Simulation summary

- HfO$_{2}$ in Pca2$_{1}$, No. 29, pair made of C replacing O and F replacing O, charge +2, spin 1/2, on the O site with 3 Hf at a mean 2.10 Å and the O site with 3 Hf at a mean 2.10 Å, about C1 symmetry, nucleus: Hf with 6 O at 2.04 to 2.26 Å and 1 C at 2.47 Å, 2.47 Å from the atom with the most spin: HSE06 (remark: the electron may be partly the host's own) Voronoi atomic spin population ρ 0.068 electrons, site-projected net spin of s character (PAW sphere) 0.003 electrons, l = 1 component of the spin population in the atom's PAW sphere 0.005 electrons, d-projected spin magnetization within the atom's PAW sphere 0.045 electrons
- 3C-SiC, Zn replacing Si, 3C polytype, charge -1, spin 1/2, about C3v symmetry, nucleus: Si with 4 C at 1.86 to 1.90 Å, 1.86 Å from the atom with the most spin, mean of 3 alike: DD-PBE0 on HSE06 geometries Voronoi atomic spin population ρ 0.005 electrons